crystal; symmetry; functional; remark; result
WFe₂Ir; #123; DFT-r2SCAN; -; "largest local spin moment inside an integration sphere 2.37 Bohr magnetons; splitting between spin-up and spin-down bands averaged over the top 1 eV of filled states 0.333 eV; average spin splitting within 1 eV above the conduction band minimum 0.20 eV; maximum spin polarisation of the current 22 %; energy difference E_non-AM − EAM between the most stable non-altermagnetic and altermagnetic orders 5.1 meV per magnetic atom"
ScPtSn; #190; DFT-r2SCAN; -; formation energy per atom -1.08 eV atom⁻¹
Fe₄Pd₁₅Sn; #123; DFT-r2SCAN; -; formation energy per atom -0.22 eV atom⁻¹
Na₄SrSi₃O₉; #155; DFT-r2SCAN; -; "average Bader volume per Na atom 8.9 Å³; average Bader volume per Sr atom 16.1 Å³; average Bader volume per Si atom 2.8 Å³; average Bader volume per O atom 17.8 Å³"
BaAg₂SiTeS₃; #8; r2SCAN+rVV10; -; "pressure coefficient of the band gap dE_g/dP -56.2 meV/GPa; theoretical band-gap deformation potential dE_g/d ln V 2.33 eV; theoretical logarithmic volume derivative of the minimum direct bandgap 4.74 eV; K 41.5 GPa"
gallium(III) phosphite; #176; DFT-r2SCAN; -; "average Bader volume per Ga atom 6.8 Å³; average Bader volume per H atom 10.6 Å³; average Bader volume per P atom 3.6 Å³; average Bader volume per O atom 15.3 Å³"
HfPdAu4; C2/m; DFT-r2SCAN; -; "reflectivity (450 nm) 47 %; reflectivity (550 nm) 51 %; reflectivity (633 nm) 54 %; reflectivity (650 nm) 54 %"
K₃DyY₂Se₆; #12; r2SCAN+rVV10; 4f levels left out; "energy above the convex hull 0.0 meV atom⁻¹; D_calc 4.52 g/cc"